First-principles data

| Compound | Case | Functional | Remark | E_HOMO − E_vac of the slab before reaction [eV] | E_LUMO (slab, before reaction, vs. vacuum) [eV] | Change Δp in the outward component of the cell's electric dipole moment from the starting surface to the final state with products adsorbed [e Å] |
|---|---|---|---|---|---|---|
| a-SiO2 slab carrying 1.4 free OH per nm² of surface | etch step (*O)2Si(OH)2 + H2O(g) → (*O)Si(OH)3 + *OH (H2O breaking the Si-O back bond; once the site has reacted with 1 H2O), at the Si atom initially coordinated to four O atoms at 1.61, 1.63, 1.63 and 1.64 Å, breaking the 1.61 Å bond, 1.45 nm² supercell | r²SCAN+rVV10 | one patch of a glass that a learned potential made; one site of one small amorphous model; the surface is metastable, as it has a lower form | -7.82 | -1.82 | -0.20 |